Simulation summary

| Compound | Case | Functional | Remark | E_sol(Al) w.r.t. α-Al₂O₃ and monoclinic ZrO2 [eV per Al] | Change in the vacuum level difference across the slab relative to the undoped slab (surface closer to the dopants minus surface farther away) [eV] |
|---|---|---|---|---|---|
| a free-standing (101) film of 6 cation layers cut from tetragonal (P42/nmc) ZrO2 | indexed on a 3.6 × 3.6 × 5.2 Å cell, 1×2 cell, bare, doped with 2 Al for Zr and 1 O vacancy per 91 Å² cell, dopants in the second cation layer | r²SCAN on r²SCAN+rVV10 geometries | not checked against measurements; includes a move of the O vacancy to the surface | 0.453 | -0.53 |